DFT results

When the Al_Si defect near the interface of SiO2 with the polar faces of Al0.25Ga0.75N (interface 2, Al0.25Ga0.75N (000-1) (N face)/amorphous SiO2, d = 1.9 Å into the SiO2, site bonded to 1 N + 3 O atoms) is calculated with HSE06 hybrid DFT (remark: one site in one model; this method missed its lab check), the Fermi level position above the Al0.25Ga0.75N VBM where the stable charge state changes between 0 and -1 is 1.31 eV, the (0/-1) charge transition level below the CBM of Al0.25Ga0.75N is 2.41 eV, the Et − Ev (0/-1), a-SiO2 is 2.16 eV and the trap depth below the conduction band of amorphous SiO2, 0/-1 transition is 5.31 eV.